DFT results

atomistic model 2 of SiO2 on the (001) surface of silicon, Si atom (bonded to 4 Si at 2.33 to 2.36 Å; 2.6 Å from the defect's centre; 6.5 Å into the Si from the interface) at interstitial H (charge -1; 9.1 Å into the Si from the interface) in a stack | r²SCAN ΔSCF on HSE06 geometries (remark: atoms' shifts narrowly missed their lab check; one small model of the interface; the frozen core made Si's shifts 12% too large in test molecules) | core-level Si 2p binding-energy shift (relative to the mean line inside the Si without the defect): -0.54 eV